{"compound": "Nb2CSe2", "space_group": "R-3m", "system": "-2% biaxial strain in the (0001) plane", "method": "LDA", "remark": "doubtful: the average over energy may be far from the value at the Fermi level itself, and can even change the other way", "density of states within about 0.2 eV of the Fermi energy [states/eV per atom]": 0.212}
{"compound": "intermetallic PtCu₃Al", "space_group": "Imm2, no. 44", "system": "+3.38% shear strain between [001] and [100]", "method": "HSE06", "density of states within about 0.2 eV of the Fermi energy [states/eV per atom]": 0.252, "strain-induced change in total energy [meV per atom]": 1.982, "shearing stress [GPa]": 1.456}
{"compound": "intermetallic NiAu₈", "space_group": "I4/mmm, no. 139", "system": "-2% uniaxial strain along [100]", "method": "BEEF-vdW", "density of states within about 0.2 eV of the Fermi energy [states/eV per atom]": 0.359}
{"compound": "ZrMoSe₄ (zirconium molybdenum selenide)", "space_group": "Cm, no. 8", "method": "r2SCAN+D3(BJ)", "density of states within about 0.2 eV of the Fermi energy [states/eV per atom]": 0.502}
{"compound": "MnRhCoSi (manganese rhodium cobalt silicide)", "space_group": "F4̄3m, no. 216", "system": "-2% biaxial strain in the (001) plane", "method": "TM", "density of states within about 0.2 eV of the Fermi energy [states/eV per atom]": 0.257, "Fermi-surface average of vF [10⁵ m/s]": 6.087, "spin polarization near the Fermi level [%]": 99.81, "highest spin magnetic moment among all atomic sites [μ_B]": 3.298}
{"compound": "Hf2VS4Se2", "space_group": "Cm", "method": "MGGAC", "density of states within about 0.2 eV of the Fermi energy [states/eV per atom]": 0.160, "spin polarization near the Fermi level [%]": 78.29, "highest spin magnetic moment among all atomic sites [μ_B]": 1.223}
{"compound": "Co3Pt2", "space_group": "P-3m1", "system": "-1.5% biaxial strain in the (0001) plane", "method": "AM05", "density of states within about 0.2 eV of the Fermi energy [states/eV per atom]": 0.935, "spin polarization near the Fermi level [%]": -37.78, "highest spin magnetic moment among all atomic sites [μ_B]": 1.811}
{"compound": "intermetallic Fe₂Ga", "space_group": "P3̄m1, no. 164", "method": "HSE06", "density of states within about 0.2 eV of the Fermi energy [states/eV per atom]": 0.265, "spin polarization near the Fermi level [%]": -10.39, "highest spin magnetic moment among all atomic sites [μ_B]": 2.899}
{"compound": "Sc4SiTe3", "space_group": "Pm-3m", "method": "PBEsol", "density of states within about 0.2 eV of the Fermi energy [states/eV per atom]": 0.448, "polycrystalline shear modulus in the Voigt-Reuss-Hill approximation [GPa]": 40.60, "E_Hill [GPa]": 103.3, "stiffness matrix element C11 [GPa]": 185.5, "stiffness matrix element C12 [GPa]": 20.59, "stiffness matrix element C44 [GPa]": 24.18}
{"compound": "MoPt3Cu2", "space_group": "P4/mmm", "system": "+1% biaxial strain in the (001) plane, other dimensions held", "method": "r2SCAN-L", "density of states within about 0.2 eV of the Fermi energy [states/eV per atom]": 0.641, "strain-induced change in total energy [meV per atom]": 4.176, "average in-plane normal stress (+ tensile, − compressive) [GPa]": 4.515}
{"compound": "intermetallic Mg₂Sc₂Co", "space_group": "I4/mmm, no. 139", "method": "LDA", "density of states within about 0.2 eV of the Fermi energy [states/eV per atom]": 0.695, "spin polarization near the Fermi level [%]": -3.33, "highest spin magnetic moment among all atomic sites [μ_B]": 0.423}
{"compound": "intermetallic Fe₅Ga₃", "space_group": "Cmmm, no. 65", "method": "LDA", "density of states within about 0.2 eV of the Fermi energy [states/eV per atom]": 1.054, "spin polarization near the Fermi level [%]": -52.30, "highest spin magnetic moment among all atomic sites [μ_B]": 2.486}
{"compound": "MoSe2", "space_group": "P-3m1", "method": "r2SCAN-L", "density of states within about 0.2 eV of the Fermi energy [states/eV per atom]": 0.442, "Fermi-surface average of vF [10⁵ m/s]": 3.394}
{"compound": "Pd₂AgSb (palladium silver antimonide)", "space_group": "P4/mmm, no. 123", "method": "r2SCAN", "density of states within about 0.2 eV of the Fermi energy [states/eV per atom]": 0.343, "Fermi-surface average of vF [10⁵ m/s]": 7.262}
{"compound": "ScLaRu₂O₆ (scandium lanthanum ruthenium oxide)", "space_group": "C2/m, no. 12", "method": "mBEEF", "density of states within about 0.2 eV of the Fermi energy [states/eV per atom]": 0.502}
{"compound": "intermetallic TaPd₂Cu", "space_group": "P4/mmm, no. 123", "system": "on the lattice of TaAu2Cu", "method": "PBEsol", "density of states within about 0.2 eV of the Fermi energy [states/eV per atom]": 0.601, "Fermi-surface average of vF [10⁵ m/s]": 4.485}
{"compound": "intermetallic IrBi₂", "space_group": "C2/m, no. 12", "method": "r2SCAN", "density of states within about 0.2 eV of the Fermi energy [states/eV per atom]": 0.450, "polycrystalline shear modulus in the Voigt-Reuss-Hill approximation [GPa]": 15.87, "E_Hill [GPa]": 42.37, "Hill-averaged Poisson ratio": 0.335, "longitudinal acoustic velocity (polycrystalline average) [km s⁻¹]": 2.242, "transverse sound velocity vt of the polycrystalline aggregate [km s⁻¹]": 1.116}
{"compound": "intermetallic V₅Ru₃", "space_group": "P4/mmm, no. 123", "system": "+0.75% biaxial strain in the (001) plane", "method": "LDA", "density of states within about 0.2 eV of the Fermi energy [states/eV per atom]": 1.123}
{"compound": "Mg₂ZrCu₄Ge (magnesium zirconium copper germanide)", "space_group": "P4/mmm, no. 123", "method": "r2SCAN", "density of states within about 0.2 eV of the Fermi energy [states/eV per atom]": 0.361}
{"compound": "Pd₇PbSb₂ (palladium lead antimonide)", "space_group": "Fmmm, no. 69", "system": "on the lattice of Pd7PbAs2", "method": "AM05", "remark": "doubtful", "density of states within about 0.2 eV of the Fermi energy [states/eV per atom]": 0.419}
{"compound": "HfTi₂Cr₂N₅ (hafnium titanium chromium nitride)", "space_group": "R3m, no. 160", "system": "on the lattice of HfTi2Mo2N5", "method": "r2SCAN", "remark": "doubtful", "density of states within about 0.2 eV of the Fermi energy [states/eV per atom]": 0.301, "spin polarization near the Fermi level [%]": -26.60, "highest spin magnetic moment among all atomic sites [μ_B]": 2.502}
{"compound": "Lu2Pt3PdGa2", "space_group": "P3m1", "method": "HSE06", "density of states within about 0.2 eV of the Fermi energy [states/eV per atom]": 0.424}
{"compound": "ZrTiTe₄ (zirconium titanium telluride)", "space_group": "P2/m, no. 10", "system": "-2% uniaxial strain along [001]", "method": "LDA", "remark": "doubtful", "density of states within about 0.2 eV of the Fermi energy [states/eV per atom]": 0.382}
{"compound": "Sn₂Pb₂HgTe₅ (tin lead mercury telluride)", "space_group": "Cm, no. 8", "method": "PBEsol", "density of states within about 0.2 eV of the Fermi energy [states/eV per atom]": 0.231}
{"compound": "YZrGe (yttrium zirconium germanide)", "space_group": "I4/mmm, no. 139", "method": "HSE06", "density of states within about 0.2 eV of the Fermi energy [states/eV per atom]": 0.820}
{"compound": "GeSeTe", "system": "2D form, -1% biaxial strain in its plane", "method": "HSE12s", "density of states within about 0.2 eV of the Fermi energy [states/eV per atom]": 0.332, "strain-induced change in total energy [meV per atom]": 2.902, "average in-plane stress σ2D (+ tensile, − compressive) [N/m]": -1.050}
{"compound": "UPS", "space_group": "I4/mmm, no. 139", "measured": "UPS (ZrSiS type, P4/nmm): ordered moment 1.6 μB (for U)", "method": "N12", "density of states within about 0.2 eV of the Fermi energy [states/eV per atom]": 1.496, "spin polarization near the Fermi level [%]": 65.94, "highest spin magnetic moment among all atomic sites [μ_B]": 1.776}
{"compound": "Y₂Pd₅PtSi (yttrium palladium platinum silicide)", "space_group": "Cm, no. 8", "method": "OFR2", "density of states within about 0.2 eV of the Fermi energy [states/eV per atom]": 0.324}
{"compound": "MgCoMn₂B (magnesium cobalt manganese boride)", "space_group": "P4/mmm, no. 123", "method": "HSE06", "density of states within about 0.2 eV of the Fermi energy [states/eV per atom]": 0.336, "spin polarization near the Fermi level [%]": -32.30, "highest spin magnetic moment among all atomic sites [μ_B]": 3.768}
{"compound": "Ti2SnN", "space_group": "P63/mmc", "system": "-2% biaxial strain in the (0001) plane", "method": "N12", "density of states within about 0.2 eV of the Fermi energy [states/eV per atom]": 0.718, "strain-induced change in total energy [meV per atom]": 6.268, "average in-plane normal stress (+ tensile, − compressive) [GPa]": -2.499}
{"compound": "NbMoTe₄ (niobium molybdenum telluride)", "space_group": "Amm2, no. 38", "system": "+1.6% uniaxial strain along [100]", "method": "vdW-DF-C09", "density of states within about 0.2 eV of the Fermi energy [states/eV per atom]": 0.586}
{"compound": "2H-NbSe2", "space_group": "P63/mmc", "system": "+3% uniaxial strain along [1-100]", "method": "HSE06+D3(BJ)", "density of states within about 0.2 eV of the Fermi energy [states/eV per atom]": 0.741, "strain-induced change in total energy [meV per atom]": 7.909, "longitudinal stress in uniaxial tension (+) or compression (−) [GPa]": 4.423}